Calculated properties

Calculations on Cs3Sr2Br7 (I4/mmm, No. 139) with r2SCAN+rVV10 yield a cesium 5p occupation number per atom of 6.0, an occupied Cs 5p band centre relative to the VBM of -6.67 eV, a bromine 4p occupation number per atom of 5.8 and an occupied Br 4p band centre relative to the VBM of -0.85 eV.